[LC-ωPBE] Cr2S3 (chromium(III) sulfide) (space group R-3c): theoretical band gap = 6.08 eV; vs observed: Cr2S3 (phase not stated): band gap = 0.9 eV
[r2SCAN+D3(BJ)] BaSrCdB2O6 (space group Cm): static dielectric constant ε0 = 11.6
[r2SCAN] α-quartz germanium dioxide, [1-100] axis strained uniaxially by -0.8%: theoretical Eg^dir = 4.266 eV; vs observed: unstrained GeO2 (hexagonal, quartz type, P3121): band gap = 6.6 eV
[r2SCAN] hafnium tin antimonide (Hf2SnSb3) (space group P-4m2), biaxially strained by +1.5% in the (100) plane: cell volume per atom = 24.2 Å³ per atom
[r2SCAN] B2NP (space group Pmn21): a = 2.881 angstrom, unit cell dimension b = 5.064 angstrom, lattice parameter c = 4.744 angstrom, mass density = 3.196 g/cm^3, average nearest-neighbor distance = 1.682 angstrom, shortest N nearest-neighbour distance = 1.583 angstrom
[r2SCAN] ordered Ba0.5Sr1.5Zn (space group P4mm), [001] axis strained uniaxially by -1%: cell volume per atom = 38.6 Å³ per atom
[HSE06] CdSiF6 (space group R-3): theoretical Eg^dir = 7.587 eV, directionally averaged hole effective mass (harmonic mean) = 3.102 m_0
[r2SCAN] ScAgTiS4 (space group Imma): cell volume per atom = 20.6 Å³ per atom